Calculated properties

Within HSE06, Sr6PbZrB6O18 (space group R-3, no. 148) is found to have a computed band gap E_g of 5.09 eV. Within r²SCAN+rVV10, H2SiCO (space group Pnma) is found to have a magnetic moment per atom of 0.00 μB/atom.